Calculated properties

[ωB97M-V//r²SCAN+rVV10] Hf(NEtMe)4 adsorbed on Ge(100)-(2×1), with one OH and one H on each dimer, and every OH on the same side of the row, coverage 0.39 per nm², reacted: HfC12H33N4 (with H from the surface, on O) (remark: not checked against measurements; other products may be lower): reactive adsorption energy from the gas (negative if exothermic) = -2.64 eV
[PBEsol on HSE06 geometries] monoclinic zirconia, Ni dopant on a Zr site, charge -1, spin 1/2, about C1 symmetry, nucleus: O with 1 Ni at 1.86 Å and 2 Zr at 2.07 to 2.08 Å, 1.86 Å from the atom with the most spin: isotropic part of the ¹⁷O hyperfine tensor = -8.25 MHz, anisotropic part b of the ¹⁷O hyperfine interaction (A∥ = a_iso + 2b) = -2.24 MHz, ¹⁷O quadrupole coupling constant = -6.02 MHz, net spin within the atom's Voronoi cell = 0.006 electrons
[r²SCAN ΔSCF on HSE06 geometries] Al2O3/cation-terminated In0.5Ga0.5As(001), Al atom (bonded to 4 O at 1.71 to 1.80 Å; 1.8 Å from the defect's centre; 1.8 Å into the amorphous Al2O3 from the interface) at an O vacancy (charge 0; at the interface) in a stack (remark: atoms' shifts narrowly missed their lab check; one small model of the interface; the alloy is an ordered stand-in; includes a wider rearrangement of the stack; its carriers may lie in a trap of the stack's own; atoms move off their sites; the frozen core made Al's shifts 12% off in test molecules): Al 2p binding energy shift with respect to the same atom without the defect = 0.62 eV
[r²SCAN-D4/SMD//B3LYP-D4] reaction in water in which H2O2, acting with HCl, oxidizes the Si–Ge bond of SiH(OH)2-GeH3 (a molecular model of SiGe), stepwise oxidation mechanism, with 3 additional explicit waters, etchant as a preformed complex at 1 M (remark: this method missed its lab check): Gibbs energy change ΔG for forming the prereaction complex from the separated reactants at 25 °C = 12.2 kJ mol⁻¹, Gibbs free energy of the first transition state (Si-O bond formation and H transfer) relative to the separated reactants at 25 °C = 43.2 kJ mol⁻¹, free energy of intermediate 1 (adduct) at 25 °C with respect to the separated reactants = 46.4 kJ mol⁻¹, ΔG‡(TS2, H transfer) measured from the separated reactants at 25 °C = 43.6 kJ mol⁻¹, relative Gibbs energy of the adduct INT2 (25 °C, separated reactants as zero) = 44.2 kJ mol⁻¹, third-transition-state Gibbs energy measured from the separated reactants, for formation of the Ge-O bond, breaking of the Si-Ge and O-O bonds and transfer of H, 25 °C = 43.9 kJ mol⁻¹